Task: estimate the rSCAN result for In2AlNSb2 in P3m1.
Answer: mean atomic volume 26.0 Å³/atom

Task: estimate the DFT-PBEsol result for Y$_2$Ga in I4/mmm.
Answer: mean atomic volume 25.4 Å³/atom

Q: What does DFT-r2SCAN give for GaAl$_2$BP$_4$ in P3m1 (+1% biaxial strain in the (0001) plane)?
A: The mean atomic volume is 18.5 Å³/atom.

Task: estimate the DFT-PBEsol result for CdInSbS in R3m.
Answer: mean atomic volume 29.8 Å³/atom